TiFeIrIn in F-43m | PET-OMat-S (machine-learned potential) | formation energy: -0.34 eV per atom
Rb₂TiBr₄I₂ in C2/m, no. 12 | PET-OMat-S (machine-learned potential) | formation energy: -1.49 eV per atom
LiNb₃O₈ in C2/c, no. 15 | MACE-MPA-0 (machine-learned potential) | formation energy: -2.70 eV per atom
BaPdZnAs₂ in I4̄m2, no. 119 | DFT (LDA) (remark: doubtful: it includes the strain energy of another functional's geometry) | formation energy: -0.66 eV per atom